DFT results

Calculations on TaTiSi2 [Cmmm] (+0.8% biaxial strain in the (010) plane) with DFT-LDA yield a longest Si–X distance (X = first-shell neighbor) of 2.934 Å and a strain component in the direction normal to (010) of -0.668 %.
Calculations on InBNP [P3m1] with PET-OMAD-S+D3(BJ) (machine-learned potential) yield a min. optical phonon freq. at Γ (imag. as negative) of -27.32 cm-1.
With DFT-LDA, we obtain for tetragonal PbBe2Ge2 [P4/nmm] (under uniaxial strain of +1.5% in the [100] direction) an E_strained − E_unstrained of 1.136 meV per atom and a uniaxial stress σ (positive in tension) of 1.105 GPa.
With PET-OMat-S (machine-learned potential), we obtain for PbPdCo2O4 [P2/m] (-1.5% uniaxial strain along [010]) an E_strained − E_unstrained of 2.031 meV per atom and a uniaxial stress σ (positive in tension) of -3.654 GPa.
With DFT-LDA, we obtain for SiGe7 [Amm2] a V/N of 22.3 A^3/atom.
With PET-MAD-S 1.6 (machine-learned potential), we obtain for Hf2ZrC2N [I4mm] a C44 of 143.7 GPa, a Poisson's ratio (Hill) of 0.192, a longitudinal acoustic velocity (polycrystalline average) of 6.321 km s⁻¹, a transverse wave speed cT in a polycrystalline solid of 3.903 km s⁻¹ and a Debye temperature ΘD from the average sound velocity of 553.6 K.
Calculations on tetragonal LiScZn2O4 [P4/mmm] with GGA-PBE yield a mean density of states in a window of roughly ±0.4 eV centred on EF of 0.058 states/eV per atom.
Calculations on CrSi2-type TaGe2 with PET-OMat-S (machine-learned potential) yield an energy relative to the MoSi2-type phase of -60.11 meV per atom.
Calculations on hexagonal NbWMo2Se8 [P-6m2] with r²SCAN yield a mean density of states in a window of roughly ±0.4 eV centred on EF of 0.212 states/eV per atom.
With r²SCAN, we obtain for cubic Sr2ZrPbO6 [Fm-3m] an incompressibility of 150 GPa.
With GGA-PBE, we obtain for monoclinic TaVCN [Cm] a V/N of 10.2 A^3/atom.
Calculations on monoclinic Na2MnO3 [C2/m] with PBE+U yield a ΔEf of -1.92 eV/atom.